Within optB88-vdW//rev-vdW-DF2, the reaction Ir(MeCp)(chd)* → Ir(cyclo[CH2CHCHCHCHCH])(MeCp)* + H* on Ir(211) precovered with 7.7 NH per nm² (1.82 nm² cell, chd: 1,3-cyclohexadiene) (remark: the same calculation in rev-vdW-DF2 missed its lab check on clean surfaces' barriers; the barrier may be far too high, as the path may not begin at the reactant's lowest pose; the barrier may be too low, as DFT didn't follow the whole path; DFT didn't follow the whole path) is found to have a TS energy vs. gas-phase reactant of -0.26 eV.
The reaction C2H4(g) → C2H4* (addition to dangling bonds; one C atom bonds to each site) at two top atoms that face each other across a trough (bare Si and bare Si) on otherwise hydrogen-covered silicon (110) surface (1.25 nm² surface cell) was studied in rev-vdW-DF2//r2SCAN+rVV10 (remark: r2SCAN+rVV10 missed its lab check on barriers; the saddle may be that of another motion), where its forward reaction barrier from the adsorbed state equals 0.35 eV, its ETS − E(separated reactants) equals -0.18 eV and its activation energy of the reverse reaction equals 2.71 eV.